{"compound": "monoclinic Cu2IO6", "space_group": "C2/c, no. 15", "method": "r²SCAN+rVV10", "net moment [μB/atom]": 0.0}
{"compound": "trigonal RbSc(SO4)2", "space_group": "P-3, no. 147", "method": "r²SCAN", "net moment [μB/atom]": 0.0}
{"compound": "C14 TaV2", "method": "GGA-PBE", "net moment [μB/atom]": 0.0}
{"compound": "calcite LuBO3", "method": "HSE", "net moment [μB/atom]": 0.0}
{"compound": "monoclinic Tl3F7", "space_group": "C2/c, no. 15", "method": "r²SCAN+rVV10", "net moment [μB/atom]": 0.0}
{"compound": "tetragonal TiNb4Al2Si", "space_group": "I4/mcm, no. 140", "method": "GGA-PBE", "net moment [μB/atom]": 0.0}
{"compound": "hexagonal LaMgPd", "space_group": "P-62m, no. 189", "method": "r²SCAN", "net moment [μB/atom]": 0.0}
{"compound": "monoclinic K4Mn7As6", "space_group": "C2, no. 5", "method": "r²SCAN", "net moment [μB/atom]": 0.3}
{"compound": "tetragonal Ti4Nb9", "space_group": "I4/m, no. 87", "method": "r²SCAN", "remark": "the magnetic order is undecided", "net moment [μB/atom]": 0.1}
{"compound": "cubic LiTl2AlF6", "space_group": "Fm-3m, no. 225", "method": "r²SCAN+rVV10", "net moment [μB/atom]": 0.0}
{"compound": "hexagonal BaAl2As2", "space_group": "P63/mmc, no. 194", "method": "r²SCAN+rVV10", "net moment [μB/atom]": 0.0}
{"compound": "tetragonal Li2SrTe2", "space_group": "I4/mmm, no. 139", "method": "GGA-PBE", "net moment [μB/atom]": 0.0}